At the r2SCAN+rVV10 level, a free-standing 2D crystal of monoclinic HfMoSn2Se8 (C2/m, no. 12) (1L nanosheet) (remark: not the ground state) shows a cleaving energy of 0.3 J/m2.

At the rVV10 level, a free-standing 2D crystal of monoclinic CrSeI (P21/m, no. 11) (layer count 2) shows a cleaving energy of 0.3 J/m2.